amorphous-phase InGaZnO₄, In atom (neighbours O at 2.11, 2.13, 2.19, 2.24 and 2.32 Å; nearest metal Zn at 3.11 Å; 4.28 Å from the defect) at an O vacancy (charge +1; the missing O was bonded to 1 In, 1 Ga and 1 Zn; nearest metals Ga at 1.7 Å, Zn at 2.1 Å, In at 2.4 Å, Zn at 3.0 Å and Ga at 3.5 Å) by LAK on r2SCAN geometries (remark: a learned potential made the glass; this form is never the stable one in HSE06) => net s spin on the atom (in its PAW sphere) 0.002 electrons, net p spin on the atom (in its PAW sphere) 0.000 electrons, net d spin on the atom (in its PAW sphere) 0.000 electrons
Cu₃N (Pm3̄m) by rev-vdW-DF2 (remark: not checked against measurements) => energy of formation 0.26 eV per atom [experiment: formation enthalpy = 74.4 kJ/mol (D0_9, 298.15 K)]
a 6-atom Rh cluster on Ir(111), lowest form found, unreacted with the surface by PBEsol (remark: the same calculation in r2SCAN+rVV10 missed its lab check; a larger cell may hold a lower, longer shape) => binding energy per atom against isolated adatoms (positive if bound) 0.71 eV, energy to detach one atom as an isolated adatom 1.16 eV, energy per atom relative to the bulk metal 0.69 eV, binding energy per atom against free atoms (positive if bound) 5.98 eV, energy to split into adsorbed clusters of 4 and 2 atoms 1.74 eV, energy to split into adsorbed clusters of 3 and 3 atoms 1.73 eV
α-quartz SiO2 (P3221), C on Si's site next to Zr on Si's site, charge 0 by r2SCAN (remark: such values missed their lab check) => initial-state O 1s binding-energy shift from the perfect crystal (one atom 0.7 Å from the defect's centre) 0.10 eV, initial-state O 1s binding-energy shift from the perfect crystal (one atom 2.0 Å from the defect's centre) 0.43 eV, initial-state O 1s binding-energy shift from the perfect crystal (one atom 2.4 Å from the defect's centre) 0.44 eV, initial-state O 1s binding-energy shift from the perfect crystal (one atom 2.6 Å from the defect's centre, the lower in value of 2 sorts there) -0.30 eV, initial-state O 1s binding-energy shift from the perfect crystal (one atom 2.6 Å from the defect's centre, the higher in value of 2 sorts there) 0.46 eV, initial-state O 1s binding-energy shift from the perfect crystal (one atom 2.9 Å from the defect's centre) -0.35 eV
substitutional Hf at a site 2.3 Å below the Pd(111) surface by rev-vdW-DF2 (remark: this method missed its lab check on pure metals) => substitution energy (Hf taken from solid Hf, Pd returned to solid Pd) -4.54 eV, segregation energy (from the like site 4.5 Å deep, negative if this site is favored) -0.33 eV
ScAl7N8 (Cm), Zr on Al's site, an ordered alloy, on the 2a site with 4 N neighbours at a mean 1.91 Å by r2SCAN => Bader charge of the Zr atom (defect charge +1) 2.32 e, Bader charge of the Zr atom (defect charge 0) 2.01 e
removal of one neutral hydrogen atom from gaseous ScHCl₂⁻ to leave ScCl₂⁻ by ωB97M-V//ωB97X-D3(BJ) (remark: not checked against measurements) => dissociation energy at 0 K 2.98 eV
W(110), with half a layer of O in threefold hollows (2×1), reaction SiMe3(NMe2) → C5H14NSi* + H* (by C-H scission, on the surface's metal atoms; SiMe3(NMe2) = (dimethylamino)trimethylsilane), 1.13 nm² cell, gas at 10 Pa by transition-state theory on optB88-vdW//r2SCAN+rVV10 (remark: r2SCAN+rVV10 missed its lab check on sticking probabilities; a lower path may exist) => Arrhenius activation energy of the reaction from the adsorbed state (250 °C) 0.27 eV, log10 of the rate constant of the reaction from the adsorbed state in s⁻¹ (250 °C) 11.0, log10 of the reverse rate constant in s⁻¹ (250 °C) 12.0, log10 of the reaction probability per collision (250 °C) -0.1
perovskite SrHfO₃ supercell of 8 formula units with 1 Hf replaced by Y and another 1 by Ta, lowest arrangement found, stress-free, space group P-1, pseudocubic axes a ≤ b ≤ c, single domain at 0 K and fixed strain by r2SCAN+rVV10 with PBEsol's Born charges and ε∞ (remark: this method missed its lab check) => mean static permittivity 32.9, static permittivity along a 36.6, static permittivity along b 34.7, static permittivity along c 27.3
clean Ru(0001) surface, reaction RuO4 → RuO3* + O* at a full inhibitor layer of CF3COOH (bound by CF3COOH → C2O2F3* + ½ H2; 6.3 per nm²), less one molecule per cell,, 1.57 nm² periodic slab model by r2SCAN+rVV10 (remark: not checked against measurements; the inhibitors move aside, over an unknown barrier; the top may be a constrained point on the way into the layer) => transition-state energy (relative to the separated reactants) 0.35 eV, shift of the transition-state energy by the inhibitor (inhibited less uninhibited surface, each at its best site) 5.61 eV
adsorbed nickel cluster of 5 atoms on clean monoclinic HfO₂(1̄11), prior to any reaction with the substrate by r2SCAN+rVV10 (remark: this method missed its lab check; the program warned about an electronic state) => energy of the heaped or upright form less the flat-lying form -0.34 eV
the reaction SiHI2* → SiI2* + H* on Si-terminated C49-TiSi2(021) (axes a < c < b) by rev-vdW-DF2 (remark: this method missed its lab check; the surface itself rearranges; a lower path, on which other bonds change too, may exist) => activation barrier from the adsorbed reactant 0.56 eV
α-PbO2-type TiO2 with 1 Sr for Ti and 1 O vacancy in 8 formula units, lowest arrangement found, stress-free by LDA (remark: the same calculation in r2SCAN+rVV10 missed its lab check; the α-PbO2-type cell is probably only metastable; the α-PbO2-type cell is partly reconstructed; these methods wrongly put other TiO2 phases below rutile; the α-PbO2-type cell's phonons weren't tested) => energy relative to the rutile phase -141.5 meV per formula unit
the Σ3 (111)[1-10] symmetric tilt grain boundary in CsCl-type IrAl, pulled along its normal at 0 K with the lateral lattice held, 32-site bicrystal 4.2 Å across at its narrowest with boundaries 14 Å apart, 450 eV cutoff by RPBE (remark: not checked against measurements; usually a few % past an instability) => ideal tensile strength (the highest normal stress) 25.2 GPa
Heusler Cu2ZrAl (Fm-3m), r2SCAN structure by LAK + Boltzmann transport with a constant relaxation time (remark: the same calculation in r2SCAN missed its lab check on Hall coefficients for a constant mean free path) => ordinary weak-field Hall coefficient at 295 K (negative if electron-like) -2.17 ×10⁻¹⁰ m³/C
clean Mo(110) surface, Mo(CO)6 adsorbed on a full inhibitor layer of CF3COOH (bound by CF3COOH → C2OF3* + O* + ½ H2; 3.9 per nm²), less one molecule per cell,, lateral cell area 1.54 nm², under 10 Pa of gas by transition-state theory on r2SCAN+rVV10 (remark: not checked against measurements; with estimated vibrations) => log10 of the equilibrium fractional coverage by the intact molecule, ignoring reactions (250 °C) -5.3
ZrO₂:Sc (Pca2₁, 6.25% cation-site substitution, 1.56% of O sites vacant for charge balance), coherent with the (111) plane of the polar phase at 0% biaxial strain, in its own most stable orientation, one SQS supercell (Zr₃₀Sc₂O₆₃) by r2SCAN+rVV10 (remark: not checked against measurements) => energy relative to the polar Pca21 film -0.2 meV per formula unit
amorphous Al₂O₃ with 7.2 OH/nm², tetrakis(dimethylamido)molybdenum adsorbed on a full inhibitor layer of acetylacetone (enol) (bound by Hacac + OH* → C5H7O2* + H2O; 3.6 per nm²), 1.11 nm² periodic slab model by transition-state theory on optB88-vdW//r2SCAN+rVV10 (remark: not checked against measurements; one patch of a glass that a learned potential made; the slab has a lower form; with estimated vibrations) => log10 of the rate constant of molecular desorption in s⁻¹ (150 °C) 9.4, log10 of the rate constant of molecular desorption in s⁻¹ (250 °C) 11.2, log10 of the rate constant of molecular desorption in s⁻¹ (350 °C) 12.4
isolated neutral Y–W atom pair, pair energy minus the sum of the isolated-atom energies, lowest state found by scalar-relativistic r2SCAN (remark: not checked against measurements; lacks spin-orbit coupling, which matters here) => interaction energy (1.1 Å apart) 138.2 eV, interaction energy (1.2 Å apart) 86.58 eV, interaction energy (1.3 Å apart) 53.97 eV, interaction energy (1.4 Å apart) 32.87 eV, interaction energy (1.5 Å apart) 19.42 eV, interaction energy (1.6 Å apart) 10.97 eV
Si adatom on free-standing monolayer 2H-MoS₂ by rev-vdW-DF2 (remark: not checked against measurements) => binding energy of the free neutral atom to the sheet (positive if bound) 1.53 eV
zinc blende Al0.83Sc0.17N with Gd on 12.5% of the cation sites, stress-free, one quasi-random Al34Sc8Gd6N48 cell by r2SCAN+rVV10 => effective coordination number of N 3.7, mean bond length of N 1.950 Å
wurtzite GaN (P6₃mc), pair made of a Ga monovacancy and H at an interstitial site (V_{Ga}–Hᵢ), charge -1, spin 1/2, about C1 symmetry, nucleus: N with 3 Ga at 1.93 to 1.94 Å, with the most spin by HSE06 => isotropic ¹⁴N hyperfine coupling a 35.8 MHz, axial ¹⁴N hyperfine coupling b (A∥ = a + 2b) 38.3 MHz, quadrupole coupling eQVzz/h of ¹⁴N 4.22 MHz, field-gradient asymmetry η 0.04, net spin on the atom (in its Voronoi cell) 0.838 electrons, net s spin on the atom (in its PAW sphere) 0.023 electrons
the gas-phase reaction SiEt4 + H2S → SiEt3(SH) + C2H6 by PBE0-D3(BJ) (remark: not checked against measurements) => reaction enthalpy at 298 K -74.4 kJ/mol, reaction entropy at 298 K and 1 bar 12 J/(mol K)
the gas-phase reaction ZrF2Cl2 → ZrFCl2 + F by CCSD(T)//PBE0-D3(BJ) (remark: not checked against measurements) => bond dissociation enthalpy at 298 K 633.8 kJ/mol